Calculated properties

We ran MEAM (force field) on the (001) surface of AlN in Fm-3m (14.2 Å film) and found that its E_surf is 1.6 J m⁻². When a (001)-oriented orthorhombic barium carbonate surface in Pnma (film 4.4 angstroms in thickness) is calculated with LDA, the E_surf is 0.6 J m⁻². We ran SevenNet-l3i5 (machine-learned potential) on a (001)-oriented tetragonal AuCuFe2Bi2 surface in P-4m2 (film 15.2 angstroms in thickness) and found that its E_surf is 0.5 J m⁻². We ran PBE on a (10-10)-oriented trigonal diniobium carbide surface in P-3m1 (film 10.8 angstroms in thickness) and found that its E_surf is 3.1 J m⁻². We ran PBE on the (001) surface of SnGe2O6 in C2/c (10.6 Å film) (remark: doubtful: it includes the strain energy of another functional's geometry) and found that its E_surf is 1.2 J m⁻². We ran PW91 on a (11-20)-oriented trigonal zinc silicon nitride surface in P3m1 (film 7.6 angstroms in thickness) (remark: doubtful: it includes the strain energy of another functional's geometry) and found that its E_surf is 1.1 J m⁻². When a (010)-oriented monoclinic AlInGa4As6 surface in Cm (film 12.2 angstroms in thickness) is calculated with LDA (remark: doubtful: it includes the strain energy of another functional's geometry), the E_surf is 0.8 J m⁻². We ran PBEsol on a (100)-oriented monoclinic ordered Mg0.6Zn0.4O surface in C2/m (film 8.7 angstroms in thickness) and found that its E_surf is 2.6 J m⁻².